| Formula | Symmetry | Method | Result |
|---|---|---|---|
| LaAgV2O6 | P4/mmm, tetragonal | PBEsol | density of states within about 0.2 eV of the Fermi energy 0.332 states/eV per atom; spin polarization ratio near the Fermi energy 32.90 %; largest atomic spin magnetic moment 0.770 μB |
| SrRu2As2 | I4/mmm | LDA | density of states within about 0.2 eV of the Fermi energy 0.326 states/eV per atom |